First-principles data

Q: What does ωB97X-D3(BJ) give for gaseous MoCl2(OMe) (name: dichloro(methoxo)molybdenum)?
A: The Hirshfeld charge on the Mo atom is 0.61 e, the Hirshfeld charge on each Cl atom is -0.24 e, the Hirshfeld charge on the methoxo ligand is -0.12 e, the Hirshfeld spin population on the Mo atom is 2.68, the Hirshfeld spin population on each Cl atom is 0.11 and the Hirshfeld spin population on the methoxo ligand is 0.10.

Task: estimate the ωB97X-D3(BJ) result for gaseous MoO2HCl (name: chlorohydridodioxomolybdenum).
Answer: Hirshfeld charge on the Mo atom 0.86 e, Hirshfeld charge on each O atom -0.31 e, Hirshfeld charge on the H atom -0.09 e and Hirshfeld charge on the Cl atom -0.16 e

Q: What does ωB97X-D3(BJ) give for gaseous Mo(allyl)(CO)⁻ (triplet, anion of: (allyl)(carbonyl)molybdenum) (remark: a ground state's spin is unsure)?
A: The Hirshfeld charge on the Mo atom is -0.06 e, the Hirshfeld charge on the allyl ligand is -0.50 e, the Hirshfeld charge on the carbonyl ligand is -0.43 e, the Hirshfeld spin population on the Mo atom is 1.86, the Hirshfeld spin population on the allyl ligand is 0.14 and the Hirshfeld spin population on the carbonyl ligand is 0.00.

Q: What does ωB97X-D3(BJ) give for gaseous MoF2Cl4 (name: tetrachlorodifluoromolybdenum)?
A: The Hirshfeld charge on the Mo atom is 0.85 e, the Hirshfeld charge on each F atom is -0.19 e and the Hirshfeld charge on each Cl atom is -0.12 e.

Q: What does ωB97X-D3(BJ) give for gaseous Mo(C6H6)(CO) (name: (benzene)(carbonyl)molybdenum)?
A: The Hirshfeld charge on the Mo atom is 0.39 e, the Hirshfeld charge on the benzene ligand is -0.21 e and the Hirshfeld charge on the carbonyl ligand is -0.18 e.

Q: What does ωB97X-D3(BJ) give for gaseous MoO(NMe2) (name: (dimethylamido)oxomolybdenum)?
A: The Hirshfeld charge on the Mo atom is 0.51 e, the Hirshfeld charge on the O atom is -0.41 e, the Hirshfeld charge on the dimethylamido ligand is -0.10 e, the Hirshfeld spin population on the Mo atom is 2.84, the Hirshfeld spin population on the O atom is 0.06 and the Hirshfeld spin population on the dimethylamido ligand is 0.10.

Task: estimate the ωB97X-D3(BJ) result for gaseous MoBr2(CO)⁺ (quartet, cation of: dibromo(carbonyl)molybdenum).
Answer: Hirshfeld charge on the Mo atom 0.73 e, Hirshfeld charge on each Br atom 0.02 e, Hirshfeld charge on the carbonyl ligand 0.22 e, Hirshfeld spin population on the Mo atom 2.44, Hirshfeld spin population on each Br atom 0.19 and Hirshfeld spin population on the carbonyl ligand 0.18

Q: What does ωB97X-D3(BJ) give for gaseous MoCl3(PMe3)⁺ (triplet, cation of: trichloro(trimethylphosphine)molybdenum)?
A: The Hirshfeld charge on the Mo atom is 0.61 e, the Hirshfeld charge on each Cl atom is -0.07 e, the Hirshfeld charge on the trimethylphosphine ligand is 0.60 e, the Hirshfeld spin population on the Mo atom is 1.57, the Hirshfeld spin population on each Cl atom is 0.12 and the Hirshfeld spin population on the trimethylphosphine ligand is 0.07.

Task: estimate the ωB97X-D3(BJ) result for gaseous Mo(PF3)⁻ (quartet, anion of: (trifluorophosphine)molybdenum) (remark: a ground state's spin is unsure).
Answer: Hirshfeld charge on the Mo atom -0.53 e, Hirshfeld charge on the trifluorophosphine ligand -0.47 e, Hirshfeld spin population on the Mo atom 2.88 and Hirshfeld spin population on the trifluorophosphine ligand 0.12

Task: estimate the ωB97X-D3(BJ) result for gaseous MoO2(OMe) (name: methoxodioxomolybdenum).
Answer: Hirshfeld charge on the Mo atom 0.89 e, Hirshfeld charge on each lone O on the central Mo -0.38 e, Hirshfeld charge on the methoxo ligand -0.13 e, Hirshfeld spin population on the Mo atom 0.94, Hirshfeld spin population on each lone O on the central Mo 0.03 and Hirshfeld spin population on the methoxo ligand 0.01

Q: What does ωB97X-D3(BJ) give for gaseous MoCp(allyl)(CO)2⁻ (doublet, rearranged, anion of: (allyl)dicarbonyl(cyclopentadienyl)molybdenum)?
A: The Hirshfeld charge on the Mo atom is 0.36 e and the Hirshfeld spin population on the Mo atom is 0.66.

Q: What does ωB97X-D3(BJ) give for gaseous MoCl2(NCMe)2⁺ (quartet, cation of: bis(acetonitrile)dichloromolybdenum)?
A: The Hirshfeld charge on the Mo atom is 0.68 e, the Hirshfeld charge on each Cl atom is -0.16 e, the Hirshfeld charge on each acetonitrile ligand is 0.32 e, the Hirshfeld spin population on the Mo atom is 2.50, the Hirshfeld spin population on each Cl atom is 0.14 and the Hirshfeld spin population on each acetonitrile ligand is 0.11.

Task: estimate the ωB97X-D3(BJ) result for gaseous MoO2Cl(NMe2)⁻ (doublet, anion of: chloro(dimethylamido)dioxomolybdenum).
Answer: Hirshfeld charge on the Mo atom 0.69 e, Hirshfeld charge on each O atom -0.49 e, Hirshfeld charge on the Cl atom -0.36 e, Hirshfeld charge on the dimethylamido ligand -0.34 e, Hirshfeld spin population on the Mo atom 0.79 and Hirshfeld spin population on each O atom 0.04

Task: estimate the ωB97X-D3(BJ) result for gaseous Mo(NtBu)2(NMe2)2⁻ (doublet, anion of: bis(tert-butylimido)bis(dimethylamido)molybdenum).
Answer: Hirshfeld charge on the Mo atom 0.71 e, least positive Hirshfeld charge on one tert-butylimido ligand -0.51 e, most positive Hirshfeld charge on one tert-butylimido ligand -0.47 e, Hirshfeld charge on each dimethylamido ligand -0.37 e, Hirshfeld spin population on the Mo atom 0.77 and Hirshfeld spin population on each tert-butylimido ligand 0.03

Q: What does ωB97X-D3(BJ) give for gaseous MoO2(acac) (name: (acetylacetonato)dioxomolybdenum)?
A: The Hirshfeld charge on the Mo atom is 0.85 e, the Hirshfeld charge on each lone O on the central Mo is -0.41 e, the Hirshfeld charge on the acetylacetonato ligand is -0.04 e, the Hirshfeld spin population on the Mo atom is 0.84, the Hirshfeld spin population on each lone O on the central Mo is 0.03 and the Hirshfeld spin population on the acetylacetonato ligand is 0.09.

Q: What does ωB97X-D3(BJ) give for gaseous Mo(NtBu)Me⁺ (triplet, cation of: (tert-butylimido)(methyl)molybdenum)?
A: The Hirshfeld charge on the Mo atom is 0.90 e, the Hirshfeld charge on the tert-butylimido ligand is 0.14 e, the Hirshfeld charge on the methyl ligand is -0.04 e, the Hirshfeld spin population on the Mo atom is 2.10, the Hirshfeld spin population on the tert-butylimido ligand is -0.15 and the Hirshfeld spin population on the methyl ligand is 0.06.